Calculated properties

According to ωB97X-D3(BJ), gaseous NiH(dmamp) (name: (1-dimethylamino-2-methyl-2-propoxo)hydridonickel) has a Hirshfeld charge on the Ni atom of 0.25 e, a Hirshfeld charge on the lone H on the central Ni of -0.19 e, a Hirshfeld charge on the 1-dimethylamino-2-methyl-2-propoxo ligand of -0.06 e, a Hirshfeld spin population on the Ni atom of 1.70, a Hirshfeld spin population on the lone H on the central Ni of 0.04 and a Hirshfeld spin population on the 1-dimethylamino-2-methyl-2-propoxo ligand of 0.26.